Simulation summary

| Compound | Symmetry | Functional | Remark | ΔH_f [eV/atom] |
|---|---|---|---|---|
| intermetallic Pt₅Cd | Cmmm, orthorhombic | WC | - | -0.14 |
| ScNaS2O8 | C2/m | MACE-MPA-0 (machine-learned potential) | - | -2.18 |
| intermetallic ScPdGa | P6₃/mmc, hexagonal | DFT-r2SCAN | - | -0.91 |
| Ag₂Nb₂SeS₅ | Cm, monoclinic | DFT-PBEsol | - | -0.71 |
| Hf₂ZrS₄Se₂ | P-3m1, trigonal | r2SCAN+D3(BJ) | - | -1.78 |
| intermetallic La₂CuAu₃Pb₄ | P-4m2, tetragonal | DFT-r2SCAN | - | -0.44 |
| Sc3TaCo4 | P4/mmm | TPSS | doubtful: it includes the strain energy of another functional's geometry | -0.28 |
| CdPb3S2SeTe | I4mm | SCAN+rVV10 | doubtful: it includes the strain energy of another functional's geometry | -0.51 |
| Ca₂AlBiO₆ (calcium aluminum bismuth oxide) | I4/m, tetragonal | OFR2 | - | -2.32 |
| Mo2Co3Ag2 | R3m | MACE-MPA-0 (machine-learned potential) | - | 0.36 |
| SrIrRhO₆ (strontium iridium rhodium oxide) | P-31c, trigonal | MACE-MPA-0 (machine-learned potential) | - | -1.43 |
| K₂SnI₆ (potassium tin iodide) | P2₁/c, monoclinic | r2SCAN+D3(BJ) | doubtful: it includes the strain energy of another functional's geometry | -1.24 |
| CaGa₂Te₄ (calcium gallium telluride) | P-42m, tetragonal | DFT (LDA) | doubtful: it includes the strain energy of another functional's geometry | -0.49 |
| AlGa3P2As2 | R3m | MACE-MPA-0 (machine-learned potential) | - | -0.42 |
| Pt₂CoSi (platinum cobalt silicide) | Fmmm, orthorhombic | PET-OMat-S (machine-learned potential) | - | -0.44 |
| ScInAlN₃ (scandium indium aluminum nitride) | P3m1, trigonal | DFT (LDA) | doubtful: it includes the strain energy of another functional's geometry | -1.40 |
| intermetallic Au₂In₂Sn | P3m1, trigonal | PET-OMAD-S (machine-learned potential) | - | -0.06 |
| intermetallic Y₄PdAl₃ | Pmm2, orthorhombic | PET-OMat-S (machine-learned potential) | - | -0.54 |
| Cs2LiVI6 | P-3m1 | DFT-PBEsol | - | -1.26 |
| Ag2CdGeSe2Te2 | P1 | PET-MAD-S 1.6 (machine-learned potential) | - | -0.21 |
| PbSi₂Ge₃ | C222, orthorhombic | LAK | doubtful: it includes the strain energy of another functional's geometry | 0.20 |
| Pt3PdTe8 | R-3m | HSE06+D3(BJ) | doubtful: it includes the strain energy of another functional's geometry | -0.39 |
| RbInTe (rubidium indium telluride) | Cmcm, orthorhombic | PET-OMat-S (machine-learned potential) | - | -0.69 |
| intermetallic ReNiSn | F-43m, cubic | DFT (LDA) | doubtful | 0.63 |